When gaseous CdCl (name: cadmium monochloride) is calculated with G0W0@ωB97X-D3(BJ)//ωB97X-D3(BJ) (remark: not checked against measurements), the binding energy of occupied level 7 (counted from the highest, with levels of like energy grouped) is 23.7 eV.
We ran G0W0@ωB97X-D3(BJ)//ωB97X-D3(BJ) on gaseous GeF3(NH2) (name: aminotrifluorogermane) (remark: not checked against measurements) and found that its binding energy of occupied level 7 (counted from the highest, with levels of like energy grouped) is 20.3 eV, its binding energy of occupied level 8 (counted from the highest, with levels of like energy grouped) is 28.4 eV, its binding energy of occupied level 9 (counted from the highest, with levels of like energy grouped) is 36.9 eV and its binding energy of occupied level 10 (counted from the highest, with levels of like energy grouped) is 37.7 eV.